[LDA] MoTi [Cmmm, orthorhombic]: lattice parameter a = 3.104 Å, b-axis lattice constant = 4.602 Å, lattice parameter c = 4.203 Å